First-principles data

We ran r²SCAN+rVV10 on a substrate-free HfO2 film with a thickness of 6 cation layers, cut parallel to the (100) plane of the polar Pca21 crystal (polar axis c, 1×2 cell, bare, doped with 2 Y for Hf and 1 O vacancy per 51 Å² cell, dopants in the middle layers) (remark: not checked against measurements; the doped film is only metastable) and found that its ΔE_sol (host + bixbyite Y2O3 → doped host + monoclinic HfO2) is 0.747 eV per Y and its size of the change in the vacuum-level discontinuity caused by doping is 0.43 eV.